Formula  Case  Theory  Remark  Nuclear quadrupole coupling constant C_Q of ¹⁷O [MHz]
amorphous In-Ga-Zn-O (In:Ga:Zn = 1:1:4)  O atom (bonded to 1 Ga and 3 Zn; 2.44 Å from the defect) at an O vacancy holding one H (charge +1; as H on metal; the missing O was bonded to 2 In and 2 Zn; nearest metals In at 1.9 Å, Zn at 2.0 Å, Zn at 2.2 Å, In at 3.0 Å and Ga at 3.0 Å)  HSE06 on r2SCAN geometries  such values missed their lab check; a learned potential made the glass; the sign means little, as η is near 1  3.18